Computed values

## gaseous Hf(NMe2)3(OSiH3), name: tris(dimethylamido)(siloxo)hafnium
ωB97M-V//ωB97X-D3(BJ) results
N 2p AO contribution to the ionized MO (vertical ionization): 68 %
H 1s AO contribution to the ionized MO (vertical ionization): 18 %
Hf 5d AO contribution to the ionized MO (vertical ionization): 7 %
rms radius of the hole orbital for vertical ionization: 1.6 Å

## gaseous Fe(NO)2, name: dinitrosyliron
ωB97M-V//ωB97X-D3(BJ) results
remark: spin-contaminated
N 2p AO contribution to the ionized MO (vertical ionization): 58 %
O 2p AO contribution to the ionized MO (vertical ionization): 38 %
rms radius of the hole orbital for vertical ionization: 2.4 Å